## an extra Ar atom in amorphous Ta36Si14N50, in one cell, at the most stable site, with nearby atoms N 2.55, N 2.57, N 2.80, N 2.81, Si 2.82, N 2.85, Si 2.89, Ta 3.05, Ta 3.14, Ta 3.25, Ta 3.41, Ta 3.55, Ta 3.74, Ta 3.88 Å away
DFT-r2SCAN results
remark: a learned potential made the glass
Ar net atomic charge (Bader partitioning): -0.08 e
Ar partial volume (approx.): 11.9 Å^3
largest shift in a host atom's position (one nitrogen atom): 0.50 Å

## glassy Y2O3, one Ar atom, most favorable site in one cell, center to nearest glass atom 1.04 Å before insertion, shortest contact after insertion 2.84 Å for Ar–O, no thermal motion
r²SCAN+rVV10 results
remark: a learned potential made the glass; bonds of the glass change
atoms-in-molecules (AIM) charge on argon: -0.06 e
max. glass-atom displacement: 1.92 Å
ΔE_strain of the amorphous host: 0.20 eV
residual strain energy E_strain after removing the gas: 0.03 eV

## TiSi2 in Fddd, Ar migration by the interstitial mechanism, at rest Ar takes a site of Si and pushes that atom out, with a the shortest axis and c the longest, at the highest saddle for diffusion within the (010) plane, Ar next to 4 Ti and 6 Si, host Si displaced off the lattice sites
DFT-r2SCAN results
partial charge on argon from Bader analysis: -0.30 e
QTAIM atomic basin volume of Ar: 14.9 Å^3

## glassy MgSiO3, one Ar atom, at one cell's bottleneck, in a ring of 5 Mg, 2 Si and 7 O atoms, centred 1.27 Å from the nearest atom of the undisturbed glass, closest contact Ar to O 2.48 Å, at the transition state
r²SCAN+rVV10 results
remark: a learned potential made the glass; bonds of the glass change
atoms-in-molecules (AIM) charge on argon: -0.06 e
max. glass-atom displacement: 1.39 Å
ΔE_strain of the amorphous host: 1.39 eV
residual strain energy E_strain after removing the gas: 0.04 eV